ωB97M-V without VV10//ωB97X-D3(BJ) run on gaseous Se(iPr), name: isopropylselenium finished: μ = 1.72 D
HSE06 on r2SCAN+rVV10 geometries run on a free-standing (112) film of 8 cation layers cut from tetragonal (P42/nmc) HfO2, indexed on a 3.6 × 3.6 × 5.2 Å cell, at -1.5% biaxial strain, bare (remark: this method missed its lab check; it may have no barrier to the lower form; only metastable; the k-mesh can miss a band edge) finished: ionisation energy from the bulk band edge (mean of both faces) = 8.02 eV
LAK run on trigonal Ag3O (space group #162), r2SCAN-optimized geometry (remark: it has a gap, or nearly one, in some functional, so may be no metal) finished: a-axis ρ₀λ figure of merit in the constant-mean-free-path approximation = 123 ×10⁻¹⁶ Ω m², ρ₀λ product along c (constant mean free path approximation) = 102 ×10⁻¹⁶ Ω m², ratio λ/⟨σ⟩ of mean free path to direction-averaged conductivity (constant λ) = 115 ×10⁻¹⁶ Ω m²
r2SCAN+rVV10 run on monoclinic (P21/c) Hf0.5Zr0.5O2 with La on 12.5% of the cation sites and compensating vacancies on 3.12% of the O sites, clamped to the polar phase's (111) plane at +2% biaxial strain, in its own lowest orientation, one quasi-random Hf14Zr14La4O62 cell finished: effective coordination number of lanthanum = 6.6, mean interatomic distance from La to its bonded neighbors = 2.398 Å, effective coordination number of hafnium = 6.4, mean interatomic distance from Hf to its bonded neighbors = 2.119 Å, effective coordination number of zirconium = 6.4, mean interatomic distance from Zr to its bonded neighbors = 2.137 Å